First-principles data

The reaction SnCl4 → SnCl3* + Cl* (opening one of the surface's Si-Si bonds) on (110) face of silicon in which every outermost atom carries one hydrogen atom (supercell area of 1.25 nm²) was studied in r2SCAN+rVV10, where its Sn–Si separation at the saddle point for the bond that forms equals 2.98 angstrom, its Cl–Si separation at the saddle point for the bond that forms equals 2.32 angstrom, its d_TS(Sn–Cl) of the bond cleaved in the reaction equals 2.69 angstrom, its transition-state distance of the cleaved Si-Si bond equals 2.59 angstrom and its lower bound on ν_imag of the transition state equals 332 cm⁻¹.